Calculated properties

Compound	Space group	Case	Functional	Remark	Result
gaseous ReO2Cl	-	name: chlorodioxorhenium	PBE0-D3(BJ)//ωB97X-D3(BJ)	not checked against measurements	vertical ionization potential 9.88 eV; adiabatic ionization energy 9.70 eV; electron affinity (vertical) 2.23 eV; AEA 2.46 eV; vertical electron detachment energy of the anion 2.68 eV
amorphous InGaZnO_x (In/Ga/Zn molar ratio 3/1/2)	-	O atom (bonded to 1 In and 3 Zn; 3.86 Å from the defect) at an O vacancy holding two H (charge +2; as one H on metal and a hydroxyl; the missing O was bonded to 2 In and 1 Ga; nearest metals Ga at 1.8 Å, In at 2.2 Å, In at 2.4 Å, Ga at 3.4 Å and Zn at 3.5 Å)	HSE06 on r2SCAN geometries	such values missed their lab check; a learned potential made the glass; the sign means little, as η is near 1	¹⁷O QCC (C_Q) -2.86 MHz
aqueous cleavage of the Hf-N bond of Hf(NH2)3-NHHf(NH2)3 (a cluster model of a nitrogen-rich nitride of Hf) by water	-	hydrolysis in pure water, 3 additional explicit water molecules	PBE0-D3(BJ)/SMD//B3LYP-D4	this method missed its lab check; includes the metal's uptake of water; the metal may hold too few waters; forms with a further bridge, which can be much lower, were left out	complexation free energy at 25 °C (reactant complex minus separated reactants) -377.5 kJ mol⁻¹; Gibbs free energy of activation for Hf–N bond cleavage at 25 °C relative to the separated reactants -329.9 kJ mol⁻¹; ΔG of the product complex vs. separated reactants (25 °C) -340.0 kJ mol⁻¹
removal of residual Cl from SiO2 via Si–Cl cleavage by OH⁻(aq) in the cluster model Si(OSiH3)(OH)2-Cl	-	microsolvated by 3 additional H2O, c(etchant) = 1 mol/L, direct path without an adduct	ωB97M-V/C-PCM//B3LYP-D4	this method missed its lab check; the change with temperature is unreliable	log10 of the Eyring rate constant per bond (s⁻¹) at 80 °C and 1 M etchant 6.1
CH3C(ads) on RuAl(100) with Al termination	-	-	RPBE//rev-vdW-DF2	the same calculation in rev-vdW-DF2 missed its lab check	formation energy w.r.t. CH4(g) + H2(g) 3.32 eV
beta-gallium(III) oxide	-	carbon–nitrogen defect pair (C_O–N_O), charge +3, at a 3-fold site of O, C1 symmetry, local vibrational mode: the highest of 2, shared by the defect's C and N	RPBE at r2SCAN's lattice	its lab check passed, but had no case like this; the structure may be metastable in r2SCAN	harmonic frequency 1454 cm⁻¹
isolated system of one neutral sulfur atom and one neutral scandium atom	-	unrestricted formalism, lowest electronic state obtained	scalar-relativistic r2SCAN	-	net number of unpaired spins at a separation of 1 Å 3; net number of unpaired spins at a separation of 1.1 Å 1; net number of unpaired spins at a separation of 1.2 Å 3; net number of unpaired spins at a separation of 1.3 Å 1; net number of unpaired spins at a separation of 1.4 Å 1; net number of unpaired spins at a separation of 1.5 Å 1
t-Hf0.5Zr0.5O2:Sc (P42/nmc) with 12.5% Sc on the cation sublattice and 3.12% charge-compensating V_O on the O sublattice	-	Hf14Zr14Sc4O62 SQS supercell, one configuration, matched to the polar phase's (111) plane at -2% biaxial strain, own lowest-energy orientation	r2SCAN+rVV10	-	density 7.862 g/cm³; effective polar phonon frequency 236 cm⁻¹
Cu(100) slab, initially bare, with N surface coverage of 7.9 atoms per square nanometre	-	removal of one surface atom as Cu(g), 1.01 nm² surface cell	rev-vdW-DF2//r2SCAN+rVV10	not checked against measurements; an upper bound	energy required for removal at the least strongly held site found, any ligands being taken from the surface 3.98 eV
reaction of adsorbed MoBr with adsorbed H to give adsorbed Mo and adsorbed HBr on the (111) surface of molybdenum	-	-	optB88-vdW//rev-vdW-DF2	this method puts whole depositions too far uphill	ΔEr (each adsorbed species calculated separately) 2.53 eV
amorphous Al2O3 with 7.2 OH per nm²	-	N atom (bonded to H, and to O and 2 Al of the surface) of intact adsorbed NH, coverage 0.90 per nm²	r2SCAN ΔSCF on r2SCAN+rVV10 geometries	not checked against measurements; one small patch, and a learned potential made the glass; the surface is metastable, as it has a lower form; at best metastable, as a reacted form is lower; a bond of the surface opens	ΔEB(N 1s) relative to N bound to 3 H in NH3(g) -0.85 eV; initial-state component of the N 1s binding energy shift with respect to N coordinated by 3 H atoms in gaseous NH3 1.53 eV; N 1s core-level shift minus its initial-state part, relative to N bonded to 3 H in gas-phase NH3 -2.38 eV
gas-phase reaction Hf(NH2)4 → Hf(NH2)3 + NH2	-	-	a collision-limit estimate on PBE0-D3(BJ)	not checked against measurements	log10 of an upper bound on the high-pressure rate constant in s⁻¹ at 200 °C -28.8; log10 of an upper bound on the high-pressure rate constant in s⁻¹ at 300 °C -20.7; log10 of an upper bound on the high-pressure rate constant in s⁻¹ at 400 °C -15.0
SiOCH model surface of methylated a-SiO2 (2.8 Si-CH3/nm², 1.4 OH/nm²)	-	reaction O-H* + GeH4 → O-GeH3* + H2, 1.45 nm² supercell, gas pressure 10 Pa	transition-state theory on r2SCAN+rVV10	this method missed its lab check on sticking probabilities; one patch of a glass that a learned potential made; the slab may have a lower form	Arrhenius parameter Ea for the rate constant from the adsorbed state at 250 °C 1.90 eV; log₁₀ of the Arrhenius prefactor for the surface reaction starting from the adsorbed state, in s⁻¹, at 250 °C 11.4; log10 k_fwd (k_fwd in s⁻¹, adsorbed reactant) at 250 °C -7.0; log10 of the backward rate constant (s⁻¹) at 250 °C -9.4; log10 of the reactive sticking probability at 250 °C -19.1
a-InGaZnO4 obtained at a quenching rate of 3 K ps⁻¹	-	O atom (bonded to 1 In and 3 Zn; 2.66 Å from the defect) at an O vacancy holding one H (charge -1; as H on metal; the missing O was bonded to 1 In, 1 Ga and 1 Zn; nearest metals In at 1.7 Å, Ga at 1.8 Å, Zn at 2.1 Å, Zn at 2.8 Å and Ga at 3.1 Å)	DFT-r2SCAN	such values missed their lab check; a learned potential made the glass; metals trap two of the electrons, and in HSE06 such forms are almost never as stable as charge +1	¹⁷O QCC (C_Q) -2.84 MHz; EFG tensor asymmetry 0.76
titanium disilicide (TiSi2)	#70	free-standing (010) slab, 1.85 nm thick,, a < b < c, 27 atomic layers thick, both surfaces Si-terminated, cut 0.72 Å above the next Ti plane	RPBE on rescaled r2SCAN geometries	not checked against measurements	E − E_bulk per atom at 0 K 0.163 eV atom⁻¹; energy relative to bulk, normalised to the nominal surface area (T = 0 K) 1.69 J/m²
amorphous HfO2 with 6.7 OH per 100 Å² of surface	-	reaction PH3 → PH2* + H*, 1.19 nm² supercell	optB88-vdW//r2SCAN+rVV10	not checked against measurements; one patch of a glass that a learned potential made; other bonds change too	reaction energy with the products still adsorbed, referenced to the separated reactants 1.20 eV
layered hexagonal AlN doped with 16.7 cat% B, held flat	-	pinned to the wurtzite polymorph's (0001) surface mesh, biaxial in-plane strain of -2%, cation disorder from a single Al40B8N48 SQS	DFT-PBEsol	not checked against measurements	energy above the wurtzite film 431.7 meV per formula unit
hydrogenated amorphous silicon carbide (SiC:H) with 42% H (modelled as Si40C44H60)	-	reaction Si-CH3 + H2O → Si-OH + CH4 of one molecule with one Si-CH3 bond, at one 1.89 Å bond picked as typical, with the attacked Si bonded to 4 C, and the leaving C to 3 H and 1 Si at angles of 104°, 109° and 122° to the bond	r2SCAN on r2SCAN+rVV10 geometries	barely checked against measurements; the glass is a bond-switching model; probably about 0.2 eV too low, to judge by coupled cluster on molecules	ETS (vs. free gas + empty glass) 2.20 eV; activation energy relative to the molecule's lowest-energy state next to the bond 2.43 eV
freestanding ZrO2 membrane with (001) faces and 6 cation layers, derived from the antipolar orthorhombic Pbca polymorph	-	indices based on a 10.1 × 5.3 × 5.1 Å unit cell, +3% in-plane biaxial strain, no adsorbates	r2SCAN+rVV10	not checked against measurements; the k-mesh can miss a band edge	EA (bulk band edge, mean of both faces) 4.00 eV
c-silicon	-	bismuth substitutional (Bi_Si), total spin moment of 0 μB in the +1 charge state and 1 μB in the 0 charge state	DD-r2SCAN	depends on the cell's size	mass-weighted displacement ΔQ between charge states +1 and 0 0.28 amu^½ Å; largest single-atom relaxation between charge states +1 and 0 0.02 Å
oxygen vacancy in an O-rich Ru(0001)/a-SiO2/Ru(0001) stack (1.1 additional O per nm²)	-	2.0 Å from the terminating plane of the electrode at interface 1, local bonding 1 Ru + 1 Si, density per area 10.5×10¹³ cm⁻²	DFT-PBEsol	one site in one model	number of electrons transferred from the defect to the electrode (Bader) 0.52
bare Ru(0001) surface	-	reaction Ta(NMe2)5 → C10H29N5Ta* + H* (by C-H scission; Ta(NMe2)5 = pentakis(dimethylamido)tantalum) at a full inhibitor layer of butanethiol (bound by BuSH → C4H9S* + ½ H2; 5.7 per nm²), less one molecule per cell,, 1.57 nm² supercell, gas pressure 10 Pa	transition-state theory on r2SCAN+rVV10	not checked against measurements; from a constrained structure, not a true saddle; with estimated vibrations	Arrhenius parameter Ea for the rate constant from the adsorbed state at 250 °C 3.99 eV; log₁₀ of the Arrhenius prefactor for the surface reaction starting from the adsorbed state, in s⁻¹, at 250 °C 9.6; log10 k_fwd (k_fwd in s⁻¹, adsorbed reactant) at 250 °C -28.9; log10 of the reactive sticking probability at 250 °C -42.9
polar orthorhombic (Pca21) HfO2 with Eu on 6.25% of the cation sites and compensating vacancies on 1.56% of the O sites	-	zero external stress, random alloy modelled by one Hf30Eu2O63 SQS	DFT-PBEsol	-	mean static relative permittivity at constant strain 22.7; εaa(0) at fixed strain, a being the long axis 20.1; clamped static relative permittivity along b 24.4; low-frequency dielectric constant along [001], the polar axis, at constant strain 23.4
amorphous In-Ga-Zn oxide (In:Ga:Zn = 2:1:3)	-	O atom (neighbours Ga at 1.86 Å (which has 4 O), Zn at 2.11 Å (4 O), Zn at 2.13 Å (4 O), In at 2.19 Å (5 O); 2.4 Å from the defect) at an O vacancy holding one H (charge +1; as H on metal; the missing O was bonded to 2 In, 1 Ga and 1 Zn; nearest metals In at 2.1 Å, In at 2.3 Å, Ga at 2.3 Å, Zn at 3.0 Å and Zn at 3.4 Å)	LAK ΔSCF on r2SCAN geometries	not checked against measurements; a learned potential made the glass; without the cell's charged background, about 0.2 eV higher per unit of positive charge	O 1s core-level shift (CLS) from the mean O binding energy in the pristine film 0.46 eV